Calculated properties

formula  space group  case  method  remark  result
cubic IrCd2  Fm-3m  in the IrIn2 lattice  PET-OMAD-S (machine-learned potential)  -  lowest optical-branch frequency at the BZ center (negative for an imaginary mode) 128.7 cm-1
hexagonal MgLaCu2  P63/mmc  -  HSE06  doubtful: it includes the strain energy of another functional's geometry  ΔHf -0.19 eV per atom
tetragonal Zn2LaInSi  I4mm  in the Mg2LaInSi lattice  optB88-vdW  -  DOS within ~0.2 eV of EF 0.634 states/eV per atom
rhombohedral Sr3Ca3GeS8  R-3m  -  SevenNet-0 (machine-learned potential)  -  lowest optical-branch frequency at the BZ center (negative for an imaginary mode) 69.75 cm-1